Simulation summary

LuTlSe2 in R-3m | PBEsol | volume 26.7 Å³/atom
Ti2AlN in P63/mmc, +2.4% biaxial strain in the (0001) plane, other dimensions held | PBEsol | density of states within about 0.2 eV of the Fermi level 0.495 states/eV per atom | energy relative to the unstrained cell 17.23 meV/atom | mean in-plane stress, positive in tension 8.639 GPa